{"formula": "chromium manganese arsenide CrMn3As4", "sg": "P2/m", "xc": "r²SCAN", "ΔH_f [eV/atom]": -0.44}
{"formula": "hafnium nickel phosphide Hf2Ni2P3", "sg": "C2/m", "xc": "r²SCAN", "ΔH_f [eV/atom]": -1.06}
{"formula": "rubidium nickel hydride Rb3NiH5", "sg": "P4/mbm", "xc": "r²SCAN", "ΔH_f [eV/atom]": -0.24}
{"formula": "V3SiC", "sg": "Cmcm", "xc": "r²SCAN", "ΔH_f [eV/atom]": -0.63}
{"formula": "ZrNi5Pt6", "sg": "Cmmm", "xc": "r²SCAN", "ΔH_f [eV/atom]": -0.38}
{"formula": "intermetallic ScPt6Zn", "sg": "P4/mmm", "xc": "r²SCAN", "ΔH_f [eV/atom]": -0.76}
{"formula": "Li4ZnAl3", "sg": "P-4m2", "xc": "r²SCAN", "ΔH_f [eV/atom]": -0.23}
{"formula": "intermetallic CrCoNi2", "sg": "I-4m2", "xc": "r²SCAN", "ΔH_f [eV/atom]": 0.10}